Simulation summary

## PdICl [P21212]
rev-vdW-DF2 results
formation energy: -0.4 eV per atom